compound  case  functional  remark  quadrupole coupling C_Q of ¹⁷O [MHz]  field-gradient asymmetry η
InGaZnO4 (amorphous, low density, 4.75 g/cm³)  O atom (bonded to 1 Ga and 2 Zn; 2.99 Å from the defect) at interstitial H (charge -1; as H on metal; nearest metals Zn at 1.7 Å, In at 2.1 Å, Zn at 2.9 Å, In at 2.9 Å and Ga at 3.3 Å)  DFT (r2SCAN)  such values missed their lab check; a learned potential made the glass; usually not the lowest form at this charge  5.11  0.17